crystal; space group; theory; remark; CBM effective mass [m_e]
Ca4O13Sc6; I-43m; TM; -; 0.56
Ag2Ga2S3Te; C2; MS-PBEl; -; 0.14
Se4SrY2; Fd-3m; DFT-r2SCAN; -; 0.52
AgInSe4Zn2; I-42m; TM; -; 0.08
Cd4SSe2Te3Zn2; P1; DFT-PBEsol; -; 0.08
AsBa4Cu2P; P2/m; DFT-r2SCAN; doubtful; 0.35
Cu3GaLa2O6; C2/m; vdW-DF-cx; -; 0.85
BeCd2Se3; P3m1; MGGAC; -; 0.21
HgSc2SeTe3; P1; DFT-PBEsol; -; 0.40
AgCdLiO2; C2/m; r²SCAN+D4; -; 0.16
BeZnCd2S4; P-42m; r²SCAN+D4; -; 0.22
BeSe5Zn4; I-4m2; DFT-r2SCAN; -; 0.15
Ca4F4STe; C2/m; r²SCAN+D3(BJ)-ATM; -; 0.63
NaCd2InBr6; R3; DFT-r2SCAN; -; 0.50
AsB2K6P3; P1; DFT-PBEsol; -; 0.67
CdPb2S5Sn2; R-3m; DFT-r2SCAN; doubtful; 0.30
InAl3N4; Pm; GLLB-SC; -; 0.28
Cs2Sn2Br5I; Amm2; DFT-PBEsol; -; 0.11
H4KPd2Rb3; Amm2; DFT-PBEsol; -; 0.31
Na2SnTe4Zn; I-4; HISS+SOC; -; 0.27
Cd4MgS2Se3; Imm2; AM05; -; 0.11
GeN2Si; Pmn2_1; r²SCAN+D3(BJ); -; 0.43
K4Sb2Zn; R-3m; vdW-DF2; -; 0.20
Ba2S2Se2Si; P2_1/m; BEEF-vdW; -; 0.57